DFT results

ScMgAl (space group P-62m) by DFT-r2SCAN => E_form -0.24 eV/atom
Mn2Fe2PdZn (space group P4/nmm) by DFT-r2SCAN => E_form -0.17 eV/atom
LiV2O5 (space group Pm) by DFT-r2SCAN => E_form -2.54 eV/atom
ferroelastic lead orthophosphate by r2SCANh => E_form -2.07 eV/atom; vs lab value: formation enthalpy -620.3 kcal/mol (single crystal, 298 K)
Na5Mn6Pd12O36 (space group P2/m) by r2SCAN+U => E_form -1.14 eV/atom
germanium(IV) nitride (Ge3N4) (space group C2/m) by DFT-r2SCAN => E_form 0.03 eV/atom; vs lab value: Ge3N4 (phase not stated): formation enthalpy -15.7 kcal/mol (298 K)
VTcF7 (space group Cmmm) by r2SCAN+U => E_form -2.72 eV/atom
magnesium tellurite molybdate (MgMoTeO6) (space group P21212) by r2SCAN+rVV10 => E_form -2.05 eV/atom